formula, case, theory, harmonic average of the effective mass of holes over crystal directions [m₀], measured
8H-SiC, +3% biaxial strain in the (10-10) plane, LDA, 0.599, "unstrained SiC (α, hexagonal, P63mc): hole mass 1 m_e"
Sn₂Ge₂Se₅S₃, "2D form, -1.2% biaxial strain in its plane", GGA-PBE, 0.343, -